Calculated properties

| compound | space group | theory | remark | H2 dissociation TS energy (r2SCAN) [eV] |
|---|---|---|---|---|
| Be1 Si1 Zr1(10-12) | P6_3/mmc | DFT-r2SCAN | on (10−12), next to Be and Zr, at a higher saddle than the lowest, with the bond at 1.12 Å | -0.29 |
| Al1 Mg3 Sm4(11-20) | R-3m | DFT-r2SCAN | on (11−20), next to Sm | -0.15 |